An S atom (in F3S; bonded to 3 F, and to Ru of the surface) of reacted SF6 (split into F3S (on Ru), 2 × F (on Al and Ru) and F (on Al)) on RuAl(110) (clean surface) (surface concentration Γ = 1.00 nm⁻²) was studied in r2SCAN ΔSCF on r2SCAN+rVV10 geometries (remark: its lab check passed, but had no case like this; other products may be lower), where its S 2p3/2 core-level binding energy (CLBE, Fermi-level reference, aligned to one measured peak) equals 167.06 eV. Within r2SCAN ΔSCF on r2SCAN+rVV10 geometries, an S atom (in a molecule with no bond to the surface; bonded to H and C; accepting an H bond from O) of intact adsorbed EtSH on amorphous SiO2 with 4.1 OH per nm² (coverage 0.69 per nm²) (remark: its lab check passed, but had no case like this; one small patch, and a learned potential made the glass; the surface is metastable, as it has a lower form) is found to have a binding energy E_b of the sulfur 2p3/2 level with respect to the vacuum level of the surface without adsorbates (calibrated to one measured line) of 169.09 eV. Within r2SCAN ΔSCF on r2SCAN+rVV10 geometries, an S atom (bonded to H and C, and to Hf of the surface) of intact adsorbed HexSH on amorphous HfO2 with 6.7 OH per nm² (coverage 0.84 per nm²) (remark: its lab check passed, but had no case like this; one small patch, and a learned potential made the glass) is found to have a binding energy E_b of the sulfur 2p3/2 level with respect to the vacuum level of the surface without adsorbates (calibrated to one measured line) of 168.08 eV. Within PBEsol ΔSCF on r2SCAN+rVV10 geometries, an S atom (bonded to 3 Ir of the surface) of reacted COS (split into CO (on Ir) and S (on Ir)) on 0.25 ML O(fcc)/Ir(111)-(2×2) (surface concentration Γ = 0.98 nm⁻²) (remark: its lab check passed, but had no case like this; other products may be lower) is found to have a S 2p3/2 core-level binding energy (CLBE, Fermi-level reference, aligned to one measured peak) of 162.22 eV. Within PBEsol ΔSCF on r2SCAN+rVV10 geometries, an S atom (in a molecule with no bond to the surface; bonded to H and C) of intact adsorbed PhSH on amorphous Al2O3 with 7.2 OH groups/nm² (surface concentration Γ = 0.90 nm⁻²) (remark: its lab check passed, but had no case like this; one small patch, and a learned potential made the glass; the surface is metastable, as it has a lower form) is found to have a binding energy E_b of the sulfur 2p3/2 level with respect to the vacuum level of the surface without adsorbates (calibrated to one measured line) of 169.45 eV. An S atom (bonded to H and C, and to 2 Mo of the surface) of intact adsorbed HexSH on adsorbate-free Mo(110) (surface concentration Γ = 0.89 nm⁻²) was studied in r2SCAN ΔSCF on r2SCAN+rVV10 geometries (remark: its lab check passed, but had no case like this; at best metastable, as a reacted form is lower), where its S 2p3/2 core-level binding energy (CLBE, Fermi-level reference, aligned to one measured peak) equals 164.06 eV. Within PBEsol ΔSCF on r2SCAN+rVV10 geometries, an S atom (bonded to H and C, and to 2 W of the surface) of intact adsorbed EtSH on bare W(110) (coverage 0.88 per nm²) (remark: its lab check passed, but had no case like this; at best metastable, as a reacted form is lower) is found to have a S 2p3/2 core-level binding energy (CLBE, Fermi-level reference, aligned to one measured peak) of 164.09 eV. Within RPBE ΔSCF on r2SCAN+rVV10 geometries, an S atom (in OS; bonded to O, and to 2 Ru of the surface) of reacted SOCl2 (split into OS (on Ru) and 2 × Cl (on Ru)) on adsorbate-free Ru(0001) (surface concentration Γ = 0.99 nm⁻²) (remark: other products may be lower) is found to have a S 2p3/2 core-level binding energy (CLBE, Fermi-level reference, aligned to one measured peak) of 162.84 eV. Within HSE06 ΔSCF on r2SCAN+rVV10 geometries, an S atom (in ClOS; bonded to O and Cl) of reacted SOCl2 (split into ClOS (on Si) and Cl (on Si)) on Si(100)-(2×1), with one H on each dimer atom (coverage 0.85 per nm²) (remark: its lab check passed, but had no case like this; other products may be lower; less sure, as electrons probably drifted into a level that the hole pulls down) is found to have a binding energy E_b of the sulfur 2p3/2 level with respect to the vacuum level of the surface without adsorbates (calibrated to one measured line) of 169.51 eV.